DFT results

crystal & system & functional & remark & reactive adsorption energy from the gas (negative if exothermic) [eV] \\
\hline
F2 adsorbed on α-cristobalite SiO2(101) with 4.9 single silanols per nm² & coverage 0.61 per nm², reacted: split into F (on Si) and OHF (with OH from the surface, unbound), 1 F-F bond opened & RPBE-D3//r²SCAN+rVV10 & the same calculation in r2SCAN+rVV10 missed its lab check; other products may be lower & -1.97 \\
CF$_{2}$ adsorption complex on Si$_{0.5}$Ge$_{0.5}$(100)-(2x1) at an chlorine coverage of one atom per dimer atom & coverage 0.82 per nm², reacted: its C on 1 Ge and 1 Si, inserted into a surface bond, and in the surface 1 Ge-Si bond opened & RPBE-D3//r²SCAN+rVV10 & not checked against measurements; one random arrangement of the alloy; other products may be lower & -1.57 \\
HCOOH/Si(100)-p(2×2), clean surface with buckled dimers & coverage 0.85 per nm², reacted: split into CHO2 (on Si) and H (on Si), 1 O-H bond opened & r²SCAN+rVV10 & this method missed its lab check; other products may be lower & -2.70 \\
adsorbed HBr on rutile TiO$_{2}$(110) after chlorination to 2.6 terminal plus 2.6 bridging Cl per nm² & coverage 0.87 per nm², reacted: split into Br (on Ti) and H (on O), 1 Br-H bond opened & HSE06-D3//r²SCAN+rVV10 & not checked against measurements; depends on the slab's thickness; other products may be lower & -1.25 \\
SiH$_{2}$ adsorbate on non-crystalline HfO$_{2}$ with an areal density of 6.7 OH groups per nm² & coverage 0.84 per nm², reacted: SiOH3 (with OH from the surface, on O) & RPBE-D3//r²SCAN+rVV10 & not checked against measurements; one small patch, and a learned potential made the glass; other products may be lower & -0.94 \\
WOCl$_{4}$/Ge(100)-p(2×2), clean surface with buckled dimers & coverage 0.78 per nm², reacted: split into WOCl3 (on Ge) and Cl (on Ge), 1 W-Cl bond opened & HSE06-D3//r²SCAN+rVV10 & the same calculation in r2SCAN+rVV10 missed its lab check; other products may be lower & -2.93 \\
SiH$_{2}$I$_{2}$ adsorbed at the bare (0001) face of α-Al$_{2}$O$_{3}$ & coverage 0.73 per nm², reacted: split into SiH (on O), H (on Al) and 2 × I (on Al), 1 Si-H and 2 I-Si bonds opened & r²SCAN+rVV10 & not checked against measurements; other products may be lower & -5.33 \\
XeF$_{2}$ adsorbed on the β-Si$_{3}$N$_{4}$(0001) surface bearing 6.0 F and 6.0 NH groups per nm² & coverage 0.67 per nm², reacted: split into Xe (unbound) and 2 × F (on Si), 2 Xe-F bonds opened & r²SCAN+rVV10 & not checked against measurements; other products may be lower & -0.95 \\
SiHMe3 adsorbed on bare TiN(111), ending in Ti & coverage 1.08 per nm², reacted: split into SiC3H7 (on Ti) and 3 × H (on Ti), 1 Si-H and 2 C-H bonds opened & vdW-DF2 & the same calculation in r2SCAN+rVV10 missed its lab check; other products may be lower & -5.11 \\
H$_{2}$O$_{2}$ adsorbed on the clean Si-Co-Si-terminated CoSi$_{2}$(111) surface & coverage 0.91 per nm², reacted: split into OH (on Si) and OH (on Co and Si), 1 O-O bond opened & r²SCAN+rVV10 & not checked against measurements; other products may be lower & -5.66 \\
H$_{2}$O on an otherwise clean Ta(110) surface & coverage 0.81 per nm², reacted: split into OH (on Ta) and H (on Ta), 1 O-H bond opened & RPBE & the same calculation in r2SCAN+rVV10 missed its lab check; other products may be lower & -2.45 \\
monomeric trimethylaluminum on bare AlN(10$\bar{1}$0) & coverage 1.08 per nm², reacted: split into AlC2H6 (on Al and N) and CH3 (on Al), 1 Al-C bond opened & ωB97M-V//r²SCAN+rVV10 & not checked against measurements; counts from the monomer, though the vapour can be largely dimers; other products may be lower & -3.55 \\
clean monoclinic ZrO$_{2}$(001) substrate after HCl adsorption & coverage 0.93 per nm², reacted: split into Cl (on Zr) and H (on O), 1 Cl-H bond opened & rev-vdW-DF2//r²SCAN+rVV10 & not checked against measurements; the surface is metastable, as it has a lower form & -2.57 \\
AlMe3 adsorbed on GaAs(110), with one OH on each top Ga and one H on each top As & coverage 0.74 per nm², reacted: split into AlC2H7O (with OH from the surface, unbound) and CH3 (on Ga), 1 Al-C bond opened & HSE06-D3//r²SCAN+rVV10 & not checked against measurements; counts from the monomer, though the vapour can be largely dimers; the surface is metastable, as it has a lower form; other products may be lower & -2.23 \\
PCl$_{3}$ on an otherwise clean Co(0001) surface & coverage 1.19 per nm², reacted: split into P (on Co) and 3 × Cl (on Co), 3 P-Cl bonds opened & r²SCAN+rVV10 & this method missed its lab check; other products may be lower & -5.84 \\
RuO4 adsorbed on bare Ru(0001) & coverage 0.99 per nm², reacted: split into RuO2 (on Ru) and 2 × O (on Ru), 2 Ru-O bonds opened & r²SCAN+rVV10 & this method missed its lab check; other products may be lower & -6.69 \\
trisilylamine adsorbed on bare amorphous InGaZnO4 & coverage 0.86 per nm², reacted: split into Si3NH8 (on O and Zn) and H (on Ga), 1 Si-H bond opened & HSE06-D3//r²SCAN+rVV10 & not checked against measurements; one small patch, and a learned potential made the glass; other products may be lower & -3.10 \\
HF on fluorinated wurtzite ZnO(10$\bar{1}$0) with 11.9 F/nm² & coverage 0.75 per nm², reacted: split into F (on Zn) and H (on O), 1 F-H bond opened & r²SCAN+rVV10 & not checked against measurements; the surface is metastable, as it has a lower form; other products may be lower & -1.30 \\